Relaxed structures from a DFT study of CF2 adsorbed on InP(100)-(2×2), ending in P dimers with one H each

They can include metastable forms and reference structures, such as a clean host or a free molecule. Learned potentials proposed many of the starting structures, and made any amorphous part.

A slab (CF2H8In32P40), relaxed in r2SCAN+rVV10 with the first 36 atoms held:
83
Lattice="11.7716 0 0 0 11.7716 0 0 0 31" pbc="T T F"
H 9.888 3.954 5
H 4.827 4.875 5
H 4.002 9.84 5
H 10.713 10.761 5
P 0.841 0.858 5.992
P 7.988 2.084 5.992
P 6.727 6.744 5.992
P 2.102 7.97 5.992
P 9.548 3.659 6.342
P 5.167 5.169 6.342
P 3.662 9.545 6.342
P 11.052 11.055 6.342
In 8.865 0.208 7.516
In 11.735 2.735 7.516
In 6.096 2.969 7.502
In 8.619 5.86 7.502
In 2.979 6.093 7.516
In 5.849 8.621 7.516
In 0.21 8.854 7.502
In 2.733 11.746 7.502
P 4.414 1.472 8.81
P 10.3 7.357 8.81
P 1.472 4.414 8.851
P 7.357 10.3 8.851
P 7.357 4.414 9.139
P 1.472 10.3 9.139
P 10.3 1.472 9.177
P 4.414 7.357 9.177
In 0 0 10.48
In 5.886 0 10.48
In 2.943 2.943 10.48
In 8.829 2.943 10.48
In 0 5.886 10.48
In 5.886 5.886 10.48
In 2.943 8.829 10.48
In 8.829 8.829 10.48
P 4.458 4.368 11.949
P 10.246 4.485 11.943
P 1.426 7.402 11.95
P 1.548 1.412 11.953
P 7.298 1.5 11.951
P 7.426 7.305 11.958
P 10.33 10.24 11.951
P 4.368 10.363 11.963
In 0.011 2.96 13.234
In 2.97 5.91 13.296
In 5.905 8.836 13.271
In 8.774 11.712 13.299
In 5.843 2.904 13.538
In 0.009 8.84 13.54
In 2.968 0.009 13.608
In 8.855 5.895 13.58
P 10.287 1.469 14.595
P 1.473 4.427 14.645
P 4.412 7.429 14.717
P 7.283 10.298 14.766
P 7.368 4.35 15.065
P 10.368 7.348 15.117
P 1.449 10.297 15.115
P 4.421 1.498 15.162
In 11.725 0.273 16.3
In 8.886 2.659 16.337
In 2.671 2.987 16.34
In 5.7 5.897 16.251
In 8.817 9.013 16.293
In 0.287 5.831 16.38
In 3.074 8.748 16.48
In 5.969 11.646 16.517
P 11.042 3.662 17.504
P 3.6 5.155 17.563
P 9.571 11.131 17.563
P 7.207 7.489 17.682
P 7.964 0.858 17.89
P 0.826 2.096 17.87
P 2.11 6.769 17.894
P 4.785 9.917 17.941
C 8.29 6.391 18.375
H 3.891 10.792 18.622
F 8.011 5.152 18.741
H 10.703 3.966 18.843
F 9.521 6.661 18.771
H 4.015 4.855 18.882
H 9.903 10.752 18.884
